DFT results

When Sc3C (space group P63/mcm) is calculated with SevenNet-0 (machine-learned potential), the volume is 19.7 Å³ per atom.

When Heusler Co2FeSi is calculated with DFT (LDA), the volume is 10.3 Å³ per atom.

When Sc2SeTe (space group #160) is calculated with DFT-PBEsol, the volume is 22.2 Å³ per atom.

When Ti6In2N (space group #123) is calculated with DFT-PBEsol, the volume is 15.7 Å³ per atom.